Calculated properties

| crystal | symmetry | case | method | remark | substitution energy E_sub [eV] |
|---|---|---|---|---|---|
| ilmenite zinc metastannate | - | Hf_Zn, 1 out of 8 | rev-vdW-DF2 | doubtful: it includes the strain energy of another functional's geometry | -4.33 |
| trigonal TiMo3S2Te6 | P3m1 | Bi_Te (site 1 of 6), 1 out of 24 | MACE-MPA-0 (machine-learned potential) | doubtful: it includes the strain energy of another functional's geometry | 0.84 |
| hexagonal CaCu2Ga3 | P6/mmm | Pt_Cu, 1 out of 12 | r²SCAN | - | -1.29 |
| tetragonal CaPd6Bi | P4/mmm | Sc_Ca, 1 out of 4 | r²SCAN | doubtful: it includes the strain energy of another functional's geometry | -1.40 |
| Ta2WSe4Te2 | P3m1 | P substituting for Te (site 1 of 2), 1 in 8 | HSE06 | doubtful: it includes the strain energy of another functional's geometry | 0.32 |
| trigonal TaMoCN | P-3m1 | B_C, 1 out of 8 | r²SCAN-L | doubtful: it includes the strain energy of another functional's geometry | 0.50 |
| monoclinic La2CuSi2 | C2/m | Sn_Si (3-fold site), 1 out of 12 | r²SCAN+SOC | doubtful: it includes the strain energy of another functional's geometry | 0.32 |
| hexagonal Ti2TaZn6 | P6/mmm | Au_Zn, 1 out of 18 | BEEF-vdW | doubtful: it includes the strain energy of another functional's geometry | -0.14 |